Simulation summary

crystal	space group	system	functional	density of states within about 0.4 eV of the Fermi energy [states/eV per atom]
TiCoPdGa	I-4m2	Pb substituting for Ga, 1 in 8	BEEF-vdW	0.717
hexagonal Co2Al5 intermetallic	P63/mmc, No. 194	Ge_Al defect (next to 10 Al and 3 Co), substitution level 1/20	PBEsol	0.289